We ran r²SCAN+rVV10 on monoclinic (P21/c) Hf0.5Zr0.5O2 with Sc on 6.25% of the cation sites and Ta on 6.25% of the cation sites (stress-free, one quasi-random Hf14Zr14Sc2Ta2O64 cell) and found that its monoclinic angle is 99.2 degrees and its volume per cation site is 34.38 Å³. When one Xe atom in Si₃₂C₁₆O₄₈H₃₂ model of organosilicate glass (SiCOH) in which one bridge in four is CH₂ (at the limiting constriction of one cell, ringed by 12 Si, 3 C and 9 O atoms, centre 1.57 Å from the nearest atom of the unperturbed matrix, nearest contact Xe–H at 2.62 Å) is calculated with PBE0-D3(BJ) on r²SCAN+rVV10 geometries (remark: not checked against measurements; the glass is a bond-switching model), the barrier to permeation (highest point of the easiest path through the glass, relative to the free gas) is 0.81 eV and the barrier to diffusion (highest point of the easiest path through the glass, relative to the lowest site) is 1.26 eV. We ran r²SCAN+rVV10 on AlMe2(OiPr) adsorbed on amorphous Al2O3 with 7.2 OH per nm² (molecular adsorption, coverage 0.90 nm⁻²) (remark: one small patch, and a learned potential made the glass; the surface is metastable, as it has a lower form; a bond of the surface opens) and found that its net Bader charge on the adsorbate is 0.01 e and its vacuum level shift on adsorption is -0.13 eV. When an inhibitor layer of HCOOH (bound by HCOOH → CHO2* + ½ H2) on bare (111) face of copper (1.48 nm² periodic slab model) is calculated with RPBE//r²SCAN+rVV10 (remark: r2SCAN+rVV10 missed its lab check on layers' densities and losses), the reaction energy per added molecule (from 0 to 0.7 per nm²) is 0.13 eV, the reaction energy per added molecule (from 0.7 to 1.3 per nm²) is 0.18 eV, the reaction energy per added molecule (from 1.3 to 2 per nm²) is 0.22 eV, the reaction energy per added molecule (from 2 to 2.7 per nm²) is 0.23 eV, the reaction energy per added molecule (from 2.7 to 4 per nm²) is 0.27 eV and the reaction energy per added molecule (from 4 to 4.7 per nm²) is 0.07 eV. When the first intermediate in the aqueous cleavage of the Ge-Ge bond of GeH(GeH3)F-GeH3 (a cluster model of germanium) by OH⁻ (3 further explicit waters, etchant at 1 mol/L, associative path; at this point: adduct) is calculated with ωB97M-V/SMD//B3LYP-D4, the Ge-Ge Wiberg bond order (bond to the leaving group) is 0.96, the intrinsic atomic orbital charge on the central Ge is 0.59 e, the intrinsic atomic orbital charge on the leaving Ge is 0.25 e and the Ge-O Wiberg bond order (new bond) is 0.56. We ran binary-encounter-Bethe (BEB) theory on Hartree-Fock orbitals with an ωB97M-V threshold on gaseous FeCpEt(CO) (name: carbonyl(cyclopentadienyl)(ethyl)iron) (remark: not checked against measurements; Hartree-Fock's electronic state may differ from DFT's; a ground state's spin is unsure) and found that its peak total electron-impact ionization cross section is 21.6 Å² and its electron energy at the peak of the ionization cross section is 83 eV. We ran r²SCAN-D4//PBE0-D3(BJ) on the gas-phase reaction HfH(NMe2)3 → HfH(NMe2)2 + NMe2 (remark: not checked against measurements) and found that its bond dissociation enthalpy at 298 K is 384.0 kJ/mol. We ran r²SCAN+rVV10 on the reaction C5H13O3Si* + H2O → C5H14O3Si + OH* at a full inhibitor layer of trimethoxy(propyl)silane (bound by Si(nPr)(OMe)3 + H* → SiC5H13O2* + CH4O; 2.0 per nm²) on amorphous TiO₂ with 4.1 OH per 100 Å² of surface (1.46 nm² periodic slab model) (remark: this method missed its lab check on layers' densities and losses; one patch of a glass that a learned potential made; the reference surface relaxed to a lower form) and found that its activation barrier (from the adsorbed state) is 1.28 eV, its transition-state energy (relative to the separated reactants) is 0.37 eV, its reaction energy (from the separated reactants to the adsorbed products) is 0.10 eV, its reaction energy (from the separated reactants to the separated products) is 1.41 eV and its desorption energy of the gaseous product is 1.31 eV. We ran r²SCAN+rVV10 on a neutral Mg atom on Ga's site in GaN(0001) 2×2 (N adatoms, H-covered) (1.05 nm² simulation cell) (remark: includes a rearrangement of the surface; the polar slab has an unscreened field) and found that its Bader charge of the Mg atom (in the top atomic layer (a covered site)) is 1.68 e. When the aqueous cleavage of the V-O bond of VO(OH)2-OVO(OH)2 (a cluster model of V2O5) by HF2⁻ (3 further explicit waters, etchant at 1 mol/L, a path on which the metal first binds the new group) is calculated with PBE0-D3(BJ)/SMD//B3LYP-D4 (remark: this method missed its lab check; the change with temperature is unreliable; the metal has fewer neighbors than in many solids, so may react far more easily than its film; the metal may hold too few waters; ωB97M-V's barriers on metals are below measured ones; forms with a further bridge, which can be much lower, were left out), the log10 of the Eyring rate per bond in s⁻¹ (80 °C, 1 mol/L of etchant) is 6.0. When a Ta interstitial defect in diamond cubic silicon (charge 0, spin 1/2, about C3v symmetry, nucleus: Si with 4 Si at 2.32 to 2.48 Å and 1 Ta at 2.46 Å, 2.46 Å from the atom with the most spin, mean of 3 alike) is calculated with PBEsol on HSE06 geometries (remark: sensitive to the k-mesh; the isotropic part lacks core polarization), the isotropic ²⁹Si hyperfine coupling a is -2.94 MHz and the axial ²⁹Si hyperfine coupling b (A∥ = a + 2b) is 0.33 MHz. When an As dangling bond with one As, one Ga and one In back-bond near the Al₂O₃/As-terminated In₀.₅Ga₀.₅As(001) interface (1.4 Å into the In0.5Ga0.5As from interface 2, the lower As-terminated (001) face of In0.5Ga0.5As against Al2O3, total charge +1, reaction: As-H + H in a bond of the channel → bare As + H2) is calculated with DFT-r2SCAN (remark: one path at one site in one model; the bonds that change differ from those named; the products have a lower arrangement; not checked against measurements), the energy of the final state relative to the neutral dangling bond alone, H2 in the gas and a hole at the valence edge of In0.5Ga0.5As is 0.40 eV.